Relaxed structures from a DFT study of Hf on Al's site next to Hf on Al's site in AlN (P63mc)

They can include metastable forms, forms that only their symmetry keeps from distorting, and reference structures, such as a clean host or a free molecule. Many lattices were held, and may come from another functional. Learned potentials proposed many of the starting structures, and made any amorphous part.

A supercell with the defect (78 Al, 2 Hf and 80 N atoms, net moment 2 μB), relaxed in HSE06:
160
Lattice="-12.4285 0 0 6.2142 -5.3817 9.9579 -1.5536 13.4542 0" pbc="T T T"
Al -6.124 1.805 0.009
Al -3.123 1.808 0.006
Al -12.582 1.893 0.017
Al -7.756 4.514 0.001
Al -4.667 4.495 0.001
Al -1.589 4.527 0
Al -9.308 7.143 0.001
Al -6.205 7.18 0.006
Al -3.125 7.178 0.005
Al -10.834 9.767 0.003
Al -7.751 9.843 0.004
Al -4.664 9.869 0.002
Al -6.207 12.556 0.002
N -7.749 -0.91 1.906
N -4.651 -0.894 1.905
N -1.555 -0.896 1.903
N -6.202 1.792 1.906
N -3.105 1.799 1.906
N -0.005 1.8 1.907
N -10.879 4.486 1.899
N -7.763 4.49 1.902
N -4.663 4.485 1.904
N -1.56 4.489 1.9
N -9.317 7.16 1.902
N -6.211 7.176 1.911
N -3.113 7.173 1.909
N -0.003 7.175 1.896
N -10.868 9.851 1.899
N -7.758 9.853 1.911
N -4.661 9.866 1.909
N -1.56 9.857 1.899
N -10.874 -0.926 1.984
N -9.297 1.808 1.988
Al -10.866 0.892 2.51
Al -7.745 0.88 2.519
Al -4.651 0.897 2.499
Al -1.555 0.897 2.498
Al -9.318 3.611 2.506
Al -6.215 3.585 2.491
Al -3.107 3.59 2.492
Al -0.003 3.596 2.497
Al -10.879 6.279 2.488
Al -7.762 6.279 2.498
Al -4.664 6.275 2.497
Al -1.553 6.28 2.486
Al -9.317 8.955 2.483
Al -6.206 8.964 2.506
Al -3.112 8.967 2.494
Al 0 8.967 2.485
Al -10.848 11.645 2.515
Al -1.568 11.644 2.503
Al -7.753 11.655 2.485
Al -4.659 11.66 2.496
N -9.313 -1.8 4.403
N -6.214 -1.786 4.376
N -3.107 -1.794 4.402
N -0.008 -1.798 4.395
N -7.76 0.894 4.408
N -4.658 0.9 4.393
N -1.552 0.898 4.392
N 1.545 0.901 4.406
N -9.325 3.601 4.401
N -6.217 3.584 4.386
N -3.102 3.584 4.387
N 0 3.591 4.393
N -7.765 6.28 4.402
N -4.663 6.272 4.399
N -1.546 6.273 4.379
N 1.55 6.279 4.386
N -9.329 8.963 4.372
N -6.208 8.966 4.423
N -3.108 8.97 4.397
N 0.001 8.967 4.381
Al -7.789 9.877 4.945
Al -7.765 -0.899 4.988
Al -4.668 -0.894 4.974
Al -1.549 -0.893 4.979
Al 1.552 -0.899 4.972
Al -9.323 1.797 4.972
Al -6.211 1.794 4.987
Al -3.104 1.792 4.981
Al -0.002 1.798 4.985
Al -7.768 4.479 4.979
Al -4.659 4.468 4.969
Al -1.552 4.483 4.981
Al 1.55 4.49 4.986
Al -9.329 7.178 4.97
Al -6.213 7.163 4.998
Al -3.095 7.166 4.955
Al 0 7.175 4.976
Al -4.65 9.872 4.997
Al -1.544 9.867 4.971
Al 1.553 9.861 4.979
N -6.263 -3.557 6.814
N -3.075 7.153 6.837
N -3.088 -3.575 6.929
N 0.02 -3.584 6.856
N 3.1 -3.583 6.871
N -7.781 -0.886 6.88
N -4.679 -0.889 6.867
N -1.542 -0.888 6.87
N 1.549 -0.896 6.875
N -6.218 1.796 6.883
N -3.104 1.781 6.878
N 0.001 1.798 6.881
N 3.1 1.795 6.873
N -7.772 4.468 6.871
N -4.653 4.454 6.857
N -1.55 4.475 6.879
N 1.552 4.489 6.883
N -9.336 7.187 6.865
N -6.215 7.152 6.93
N 0.002 7.176 6.875
Al -3.11 -1.74 7.445
Al -4.601 6.247 7.423
Al -7.814 6.255 7.444
Al -3.056 8.929 7.423
Al -6.269 9.002 7.376
Al -6.232 -1.783 7.463
Al 0.002 -1.797 7.461
Al 3.099 -1.79 7.463
Al -7.777 0.906 7.465
Al -4.667 0.903 7.469
Al -1.545 0.901 7.471
Al 1.552 0.896 7.464
Al -6.214 3.588 7.466
Al -3.098 3.572 7.47
Al 0.004 3.586 7.474
Al 3.099 3.582 7.468
Al -1.536 6.264 7.475
Al 1.549 6.281 7.472
Al 0.007 8.969 7.466
Al 3.095 8.98 7.462
N -4.968 -4.303 9.198
N -1.312 -4.561 9.296
N -3.12 -1.65 9.326
N -4.475 6.096 9.295
N -7.894 6.219 9.325
N 1.593 -4.489 9.365
N 4.596 -4.477 9.365
N 0.001 -1.79 9.37
N 3.093 -1.782 9.37
N -6.265 -1.72 9.365
N -4.677 0.927 9.368
N -1.529 0.906 9.369
N 1.55 0.896 9.369
N 4.639 0.923 9.367
N -3.069 3.531 9.37
N -6.224 3.591 9.369
N 0.013 3.579 9.372
N 3.086 3.571 9.369
N -1.506 6.241 9.373
N 1.536 6.273 9.369
Hf -3.098 -3.72 9.835
Hf -6.092 7.233 9.83
Al -4.691 -0.857 9.954
Al -6.232 1.801 9.954
Al 4.629 4.461 9.955
Al -3.054 7.139 9.951
Al 3.065 7.182 9.956

A supercell with the defect (78 Al, 2 Hf and 80 N atoms), relaxed in HSE06:
160
Lattice="-12.4285 0 0 6.2142 -5.3817 9.9579 -1.5536 13.4542 0" pbc="T T T"
Al -3.105 1.805 0.004
Al -4.659 4.501 0.001
Al -9.31 7.144 0.001
Al -6.209 7.188 0.004
Al -3.122 7.176 0.004
Al -7.771 9.865 0.001
Al -4.672 9.873 0.001
Al -9.368 12.578 0.001
Al -6.234 12.56 0.002
N -7.748 -0.91 1.936
N -4.654 -0.893 1.905
N -1.554 -0.898 1.901
N -6.203 1.791 1.9
N -3.097 1.796 1.904
N 0.015 1.789 1.896
N -10.875 4.485 1.901
N -7.762 4.492 1.9
N -4.659 4.482 1.904
N -1.552 4.483 1.898
N -9.319 7.161 1.902
N -6.209 7.176 1.908
N -3.111 7.17 1.907
N -0.004 7.173 1.897
N -10.871 9.855 1.893
N -7.762 9.855 1.908
N -4.661 9.867 1.907
N -1.561 9.856 1.897
N -10.877 -0.938 2.043
N -9.286 1.818 2.048
Al -10.868 0.894 2.546
Al -4.647 0.896 2.495
Al -1.547 0.895 2.492
Al -9.315 3.634 2.532
Al -6.214 3.586 2.487
Al -3.101 3.587 2.488
Al 0.003 3.589 2.493
Al -10.881 6.28 2.489
Al -7.76 6.282 2.494
Al -4.662 6.274 2.492
Al -1.552 6.275 2.486
Al -9.317 8.956 2.482
Al -6.209 8.966 2.497
Al -3.113 8.963 2.488
Al -0.002 8.965 2.483
Al -10.831 11.633 2.549
Al -1.588 11.633 2.524
Al -7.75 11.652 2.486
Al -4.662 11.661 2.491
Al -7.724 0.871 2.553
N -9.309 -1.804 4.426
N -6.21 -1.789 4.381
N -3.105 -1.793 4.395
N -0.01 -1.798 4.406
N -7.753 0.892 4.43
N -4.656 0.9 4.39
N -1.546 0.897 4.389
N 1.551 0.901 4.426
N -9.323 3.608 4.418
N -6.22 3.58 4.382
N -3.097 3.581 4.383
N 0.002 3.588 4.393
N -7.765 6.28 4.397
N -4.662 6.268 4.393
N -1.547 6.272 4.379
N 1.548 6.279 4.387
N -9.329 8.964 4.371
N -6.209 8.966 4.409
N -3.104 8.968 4.39
N 0.004 8.965 4.379
Al -7.785 9.874 4.944
Al -7.756 -0.904 5.001
Al -4.664 -0.896 4.973
Al -1.553 -0.893 4.984
Al 1.553 -0.903 4.984
Al -9.316 1.802 4.985
Al -6.204 1.794 4.996
Al -3.1 1.789 4.978
Al -0.002 1.799 4.995
Al -7.762 4.484 4.987
Al -4.658 4.462 4.957
Al -1.552 4.484 4.982
Al 1.547 4.492 4.993
Al -9.329 7.177 4.969
Al -6.211 7.165 4.985
Al -3.098 7.165 4.953
Al -0.003 7.174 4.979
Al -4.651 9.87 4.983
Al -1.541 9.864 4.967
Al 1.555 9.854 4.988
N -6.258 -3.562 6.819
N 0.033 -3.576 6.847
N -4.656 4.439 6.842
N -3.091 7.162 6.837
N -3.089 -3.586 6.904
N 3.104 -3.586 6.878
N -7.776 -0.89 6.89
N -4.676 -0.893 6.864
N -1.544 -0.891 6.874
N 1.554 -0.892 6.882
N -6.215 1.791 6.888
N -3.103 1.778 6.875
N -0.001 1.801 6.888
N 3.104 1.799 6.883
N -7.769 4.474 6.876
N -1.556 4.483 6.882
N 1.548 4.491 6.888
N -9.338 7.186 6.861
N -6.208 7.158 6.906
N -0.007 7.176 6.879
Al -4.618 6.227 7.394
Al -6.267 9.001 7.369
Al -3.047 8.952 7.397
Al -6.225 -1.786 7.463
Al -3.113 -1.756 7.451
Al 0.005 -1.792 7.462
Al 3.102 -1.792 7.468
Al -7.775 0.903 7.47
Al -4.662 0.897 7.472
Al -1.548 0.898 7.473
Al 1.553 0.901 7.468
Al -6.216 3.583 7.467
Al -3.1 3.568 7.466
Al -0.002 3.592 7.479
Al 3.099 3.589 7.471
Al -7.806 6.267 7.45
Al -1.555 6.275 7.488
Al 1.545 6.284 7.475
Al 0.01 8.969 7.469
Al 3.099 8.976 7.462
N -4.881 -4.354 9.204
N -1.308 -4.505 9.261
N -3.123 -1.652 9.32
N -4.524 6.069 9.259
N -7.903 6.226 9.319
N 1.602 -4.484 9.366
N 4.62 -4.479 9.363
N 0.01 -1.775 9.37
N 3.098 -1.784 9.372
N -6.248 -1.743 9.365
N -4.679 0.924 9.371
N -1.532 0.91 9.37
N 1.55 0.903 9.371
N 4.641 0.91 9.37
N -3.076 3.529 9.366
N -6.236 3.577 9.37
N -0.001 3.592 9.375
N 3.08 3.573 9.371
N -1.563 6.274 9.387
N 1.517 6.279 9.372
Al -6.311 -3.524 9.947
Al -4.683 -0.863 9.949
Al 4.623 4.465 9.948
Hf -6.062 7.186 9.947
Al 3.061 7.178 9.948
Hf -3.042 -3.726 9.953
Al 0.104 -3.56 9.957
Al -1.544 -0.866 9.951
Al 4.638 -0.871 9.956
Al -6.235 1.792 9.956
Al -4.631 4.37 9.951
